Calculated properties

Zr₁₅Ag₂Hg₂Sb (space group R3̄c, rhombohedral), (0001) facet
functional: r2SCAN+rVV10
surface energy σ: 1.95 J m-2

NbGa₂ (space group Cmmm, orthorhombic)
functional: r2SCAN meta-GGA
mean atomic volume: 16.1 Å^3/atom

Tl₂Ti₂O₇ (space group Fd3̄m, cubic)
functional: HSE06 hybrid DFT
net magnetic moment μ: 0.00 μB per atom

SrRh (space group Cmcm, orthorhombic), (010) facet
functional: r2SCAN meta-GGA
electron work function: 2.41 eV